We ran r2SCAN+rVV10 on Zr2CO (space group R-3m, No. 166) and found that its in-plane ρλ product is 9.371 10⁻¹⁶ Ω m² and its out-of-plane (c-axis) ρλ product is 29.30 10⁻¹⁶ Ω m².